Computed values

We ran RPBE on MnTe (Fm3̄m) (remark: not the ground state) and found that its net spin moment is 2.39 Bohr magnetons per atom. We ran r2SCAN on BaCdVO4 (I4mm) and found that its net spin moment is 0.14 Bohr magnetons per atom. When KNaVF₆ (F4̄3m) (under biaxial strain of +2% in the (001) plane) is calculated with PBEsol, the net spin moment is 0.11 Bohr magnetons per atom. We ran r2SCAN on NbWCo₆ (P6̄m2) (alternating spin-up and spin-down (0001) planes) and found that its net spin moment is 0.01 Bohr magnetons per atom. When Co₃Cu₄Pt (P3m1) is calculated with r2SCAN, the net spin moment is 0.69 Bohr magnetons per atom. When FeNbO4 (Cmmm) (+2% biaxial strain in the (001) plane) is calculated with PBEsol (remark: not the ground state), the net spin moment is 0.82 Bohr magnetons per atom. When MgFeO₃ (R3̄) (+2% uniaxial deformation along [0001]) is calculated with PBEsol, the net spin moment is 0.40 Bohr magnetons per atom. When Pb₃FeTa₂O₉ (Cm) is calculated with PBE+U, the net spin moment is 0.27 Bohr magnetons per atom. We ran LDA on CoCu (P63/mmc) and found that its net spin moment is 0.72 Bohr magnetons per atom. When Ru₃Cu₃Al₂ (R3̄m) is calculated with PBE, the net spin moment is 0.28 Bohr magnetons per atom. When a sheet of TiF3 (+2% biaxial strain in its plane) is calculated with PBEsol (remark: doubtful: a reported test of magnetic order or of stability may not show what is said of it), the net spin moment is 0.25 Bohr magnetons per atom. We ran LDA+U on FePO₄ (Cmcm) (ferromagnetic configuration) and found that its net spin moment is 0.83 Bohr magnetons per atom. We ran PBE+U on Ag2CoF5 (C2/c) and found that its net spin moment is 0.00 Bohr magnetons per atom. We ran PBE+U on AgFeHf₂O₆ (R3) and found that its net spin moment is 0.50 Bohr magnetons per atom. When CdCoF₄ (I4₁/a) is calculated with r2SCAN, the net spin moment is 0.00 Bohr magnetons per atom. When Ca2CuFeO4 (P4/mmm) (+3.6% biaxial strain in the (001) plane, other dimensions held) is calculated with PBEsol, the net spin moment is 0.43 Bohr magnetons per atom. We ran PBE on CaHfFe₄ (P6̄m2) (ferromagnetic configuration) and found that its net spin moment is 1.13 Bohr magnetons per atom. When RhCo₄Ni₂ (R3m) (under biaxial strain of +3% in the (0001) plane) is calculated with PBE, the net spin moment is 1.27 Bohr magnetons per atom. When Mn₃NiN (P4̄m2) is calculated with optB86b-vdW, the net spin moment is 0.00 Bohr magnetons per atom. When MoReS4 (P-6m2) (at 3 GPa) is calculated with rev-vdW-DF2, the net spin moment is 0.00 Bohr magnetons per atom. When WCoAs (P4/nmm) (lattice parameters set to MnCoAs values) is calculated with PBE, the net spin moment is 0.08 Bohr magnetons per atom. When FeLa₂BiO₆ (R3̄) (+1.6% [11̄00] uniaxial strain, lateral dimensions fixed) is calculated with PBE, the net spin moment is 0.50 Bohr magnetons per atom. We ran PBEsol on VCuI₂F (P2/m) (lattice parameters set to VCuBr₂F values) and found that its net spin moment is 0.58 Bohr magnetons per atom. When GdN (Fm-3m) is calculated with r2SCAN, the net spin moment is 3.50 Bohr magnetons per atom. In the lab, it shows a saturation moment per atom of 3.3 μB (0 K).